Simulation summary

AlMe2Cl adsorbed on GaN(0001), with three Cl for every four top Ga atoms, coverage 0.95 per nm², intact | RPBE-D3//r2SCAN+rVV10 (remark: not checked against measurements; the slab has an unscreened polarization field; at best metastable, as a reacted form is lower in r2SCAN+rVV10; a bond of the surface opens) | adsorption energy referenced to half a gas-phase [AlMe2Cl]2 molecule 0.09 eV
AlMe2Cl on clean AlN(10-10), coverage 1.08 per nm², intact | RPBE-D3//r2SCAN+rVV10 (remark: not checked against measurements; at best metastable, as a reacted form is lower in r2SCAN+rVV10) | adsorption energy referenced to half a gas-phase [AlMe2Cl]2 molecule -2.52 eV
AlCl3 on non-crystalline SiO2 with 2.1 O–SiMe3 and 2.1 OH per nm², coverage 0.69 per nm², intact | rev-vdW-DF2//r2SCAN+rVV10 (remark: not checked against measurements; distant slab atoms move, so it may depend on the cell's size; one small patch, and a learned potential made the glass; the surface is metastable, as it has a lower form) | adsorption energy using one-half the total energy of free Al2Cl6 as the zero -0.84 eV
one H2S molecule on free-standing monolayer h-BN with a triangular nine-atom hole (six B and three N) whose 9 rim atoms each carry one H | RPBE-D3(0) on r2SCAN+rVV10 geometries (remark: r2SCAN+rVV10 missed its lab check on the few such cases measured) | adsorption energy E_ads in the physisorbed state (negative when bound) -0.360 eV